DFT results

Ir5PtIn3GeS4 (space group P2) | hybrid DFT (HSE06) | calculated Eg (direct) 0.64 eV | calculated band gap with SOC 0.24 eV | theoretical density 11.35 g/cc | E_hull (compound itself excluded from the hull) 55 meV atom⁻¹
monoclinic WO3 (space group P21/c) | hybrid DFT (HSE06) | calculated Eg (direct) 2.93 eV | calculated band gap with SOC 2.85 eV; vs expt.: smallest direct gap 3.5 eV (direct optical gap, photoelectrochemical), band gap 2.7 eV
Sr2GeSe2S2 (space group Ama2) | hybrid DFT (HSE06) | calculated Eg (direct) 3.19 eV
Ca2ZnMn2(CN2)5 (space group C2/m) | r2SCANh | calculated Eg (direct) 3.72 eV | theoretical density 3.05 g/cc | E_hull (compound itself excluded from the hull) 29 meV atom⁻¹